{"formula": "fluorinated wurtzite ZnO(10-10), with 11.9 F per nm²", "case": "ligand transfer F* + HI → I* + HF, which hands I to a top Zn atom (originally bonded to 4 F and 1 O), 1.34 nm² cell", "xc": "r2SCAN+rVV10", "remark": "the surface is metastable, as it has a lower form", "d_I-Zn (new bond, product) [Å]": 2.61}